Formula & Case & Method & Remark & Core-level In 3d binding-energy shift (relative to its element's mean in the defect-free film) [eV] \\
\hline
amorphous InGaZnO$_4$ (a-InGaZnO$_4$) & In atom (neighbours O at 2.09, 2.14, 2.20, 2.28 and 2.31 Å; H at 1.83 Å; nearest metal Zn at 3.00 Å; 1.83 Å from the defect) at an O vacancy holding one H (charge -1; as H on metal; the missing O was bonded to 3 In and 1 Zn; nearest metals Zn at 1.7 Å, In at 2.0 Å, In at 2.3 Å, In at 2.3 Å and Zn at 3.0 Å) & HSE06 ΔSCF on r²SCAN geometries & not checked against measurements; a learned potential made the glass; it may ionize in a larger cell; metals trap two of the electrons, and in HSE06 such forms are almost never as stable as charge +1; without the cell's charged background, about 0.2 eV higher per unit of positive charge & -0.36 \\